The point defect Rb<sub>Sr</sub> in Sr<sub>12</sub>Al<sub>14</sub>O<sub>33</sub> (space group I-4, no. 82) was studied in the study of a defect (r2SCAN, against HSE06's band edges, with one trapped carrier's self-interaction removed), where its ΔH<sub>f</sub> of the defect at E<sub>F</sub> = E<sub>VBM</sub> + E<sub>g</sub>/2 in its most favorable growth limit equals -0.31 eV.